First-principles data

| compound | space group | functional | remark | reciprocal of the direction-averaged inverse hole effective mass [mₑ] |
|---|---|---|---|---|
| K2CaCdBiSb | I212121 | HISS | doubtful | 0.312 |